2H delafossite AlAgO2, Pb-for-Ag substitution, 1/8 substitution
functional: r2SCAN+rVV10
ΔE_sub: 0.50 eV

PdTa (P4/nmm), Sb-for-Ta substitution, 1/16 substitution
functional: DFT (PBEsol)
ΔE_sub: 0.14 eV

Al3RhMg2 (R-3m), Au-for-Rh substitution, 1/4 substitution
functional: optB86b-vdW
remark: doubtful: it includes the strain energy of another functional's geometry
ΔE_sub: 1.28 eV

Sn2Ru (I4/mcm), Ca-for-Sn substitution, 1/16 substitution
functional: r2SCAN meta-GGA
ΔE_sub: -0.71 eV

MgLa2Ir3Ge4 (C222), Pb substituting for Ge (site 1 of 3), 1 in 12
functional: r2SCAN meta-GGA
ΔE_sub: 1.70 eV

Cd2Zn2S3Te (P3m1), P substituting for Te (next to 1 Cd and 3 Zn), 1 in 6
functional: SevenNet-0 (machine-learned potential)
ΔE_sub: 0.65 eV

Zn4S3Se (P63mc), As-for-Se substitution, 1/6 substitution
functional: r2SCAN+D3(BJ)+SOC
remark: doubtful: it includes the strain energy of another functional's geometry
ΔE_sub: 2.14 eV

Hf2ZrAgN (P2/m), C substituting for N, 1 in 6
functional: DFT (PBEsol)
ΔE_sub: 2.06 eV

ZnPd4Mn3 (I4/mmm), Ga-for-Zn substitution, 1/4 substitution
functional: r2SCAN+rVV10
remark: doubtful: it includes the strain energy of another functional's geometry
ΔE_sub: -0.27 eV

InPd7Sb2As2 (C2/m), Ga-for-As substitution, 1/8 substitution
functional: HSE06 hybrid DFT
remark: doubtful: it includes the strain energy of another functional's geometry
ΔE_sub: 0.48 eV

NbS (P-3m1), Bi-for-Nb substitution, 1/18 substitution
functional: r2SCAN meta-GGA
ΔE_sub: 4.25 eV

Cd5S3Se2 (C2), In-for-Cd substitution (site 1 of 3), 1/15 substitution
functional: MS1
remark: doubtful: it includes the strain energy of another functional's geometry
ΔE_sub: 0.90 eV

post-perovskite MgGeO3 (Cmcm), Si-for-O substitution (4-fold site), 1/30 substitution
functional: DFT (PBEsol)
ΔE_sub: 7.94 eV

Ni2ZrSi2 (I4/mmm), Ti-for-Zr substitution, 1/5 substitution
functional: DFT (PBEsol)
ΔE_sub: 1.07 eV

Sb6Se4Te5 (C2/m), Cl-for-Se substitution (3-fold site), 1/12 substitution
functional: rVV10
ΔE_sub: -0.59 eV

ZrHfAsP (P-6m2), Se-for-P substitution, 1/8 substitution
functional: r2SCAN+SOC
remark: doubtful: it includes the strain energy of another functional's geometry
ΔE_sub: 0.78 eV

beta-Al2TiO5 (Cmcm), Ni substituting for Al, 1 in 12
functional: DFT (PBEsol)
remark: doubtful
ΔE_sub: 6.28 eV

PtHfSi (Pnma), Sb-for-Si substitution, 1/8 substitution
functional: PET-OMat-S (machine-learned potential)
ΔE_sub: 1.79 eV

Ga7P3As4 (R3), Se-for-As substitution (site 2 of 2), 1/8 substitution
functional: DFT (PBEsol)
remark: doubtful
ΔE_sub: 0.47 eV

La2Ru3Fe (R-3m), Ca substituting for La, 1 in 8
functional: DFT (PBEsol)
ΔE_sub: 0.67 eV

Al2ZnO4 spinel (Fd-3m), Rh-for-Al substitution, 1/8 substitution
functional: SevenNet-0 (machine-learned potential)
ΔE_sub: 6.12 eV

TiSiC2 (R3m), vanadium-for-Ti substitution (site 2 of 2), 1/8 substitution
functional: r2SCAN meta-GGA
ΔE_sub: 0.82 eV

MgCN2 (R-3m), Co-for-Mg substitution, 1/16 substitution
functional: HSE06 hybrid DFT
remark: doubtful: two programs disagree under PBEsol
ΔE_sub: 2.19 eV

Al3Au2IrZrHf2 (Amm2), Nb-for-Zr substitution, 1/4 substitution
functional: DFT (PBEsol)
ΔE_sub: 1.16 eV

TiCoSi (P-62m), Bi substituting for Co, 1 in 9
functional: DFT-LDA
remark: doubtful: it includes the strain energy of another functional's geometry
ΔE_sub: 3.93 eV

IrTiZr (C2/m), Hf-for-Zr substitution, 1/12 substitution
functional: MS1
remark: doubtful: it includes the strain energy of another functional's geometry
ΔE_sub: 0.04 eV

Zr3CuAl3Ge2 (P-62m), Si substituting for Ge, 1 in 6
functional: r2SCAN+D3(BJ)-ATM
ΔE_sub: -0.15 eV

V5RuGa2 (P-4m2), Nb substituting for V (site 1 of 2), 1 in 20
functional: PET-OMat-S (machine-learned potential)
ΔE_sub: 0.41 eV

Gd2Ni12As7 (P-6), Lu substituting for Gd (15-fold site), 1 in 4
functional: r2SCAN meta-GGA
ΔE_sub: 0.18 eV

HfNi2Si2 (I4/mmm), Zn substituting for Si, 1 in 10
functional: DFT-LDA
remark: doubtful: it includes the strain energy of another functional's geometry
ΔE_sub: 1.69 eV

SrCu7O12 (Im-3), C substituting for O, 1 in 24
functional: HSE06 hybrid DFT
remark: doubtful: the cells may differ in a second way, such as a distortion that only some of them made, so their differences needn't come from the stated change
ΔE_sub: -0.78 eV

NiFe2B2 (P4/mbm), Pt-for-Ni substitution, 1/8 substitution
functional: MACE-MPA-0 (machine-learned potential)
ΔE_sub: 0.80 eV